r2SCAN meta-GGA predicts that a (310)-oriented surface of YPm2Si2 (P4/mbm, #127) has an E_vac − EF of 3.29 eV.
r2SCAN meta-GGA predicts that In in the Cu matrix (T = 850 K) has a GB segregation free energy of -0.528 eV, a minimum segregation energy of -0.925 eV and a volume misfit of the solute atom of 9.81 Å^3.
r2SCAN+rVV10 predicts that P63mc CdBr2(0001) on Pnma YF3(101) has an interface separation energy of 0.232 J/m^2, a minimum atom–atom distance between film and substrate of 3.04 Å and an interface dipole potential step ΔV of -0.252 eV.
r2SCAN+rVV10 gives Sr(0001) [P6_3/mmc] on a GeSb2Te4(0001) [R-3m] substrate a minimum atom–atom distance between film and substrate of 3.31 Å and an interface dipole potential step ΔV of -1.27 eV.
r2SCAN+rVV10 predicts that In(110) [I4/mmm] on an IrSi(101) [Pnma] substrate, lattice match 2 has a minimum atom–atom distance between film and substrate of 2.71 Å and a junction contact potential of -1.24 eV.
r2SCAN+rVV10 predicts that CoB(001) [Pnma] on a Cu(111) [Fm-3m] substrate, lattice match 2 has an interface separation energy of 3.47 J/m^2, a minimum atom–atom distance between film and substrate of 2.05 Å and a junction contact potential of -0.0759 eV.
r2SCAN+rVV10 gives a PtSTe/SnSe2 heterobilayer (remark: unreliable, as it has next to no gap) an Eb of 13.9 meV/Å², an interlayer separation of 3.66 Å and a potential step due to the interface dipole of -0.282 eV.
r2SCAN+rVV10 with HSE06 band edges gives BaTe2(101) [I4/mcm] grown on SrO(100) [Fm-3m], lattice match 2 an Ev(BaTe2) - Ev(SrO) of 2.36 eV and an Ec(BaTe2) - Ec(SrO) of -1.34 eV.